{"formula": "tetragonal SrTiO3", "sg": "I4/mcm", "case": "Au-for-Ti substitution (Au_Ti), charge -2, spin 1/2, about C1 symmetry, nucleus: Sr with 11 O at 2.55 to 2.91 Å, 3.4 Å from the atom with the most spin", "xc": "r2SCAN on HSE06 geometries", "remark": "this charge is never the stable one; some of the distortion may be the host's own", "CQ(⁸⁷Sr) [MHz]": -15.1, "Voronoi atomic spin population ρ [electrons]": -0.001}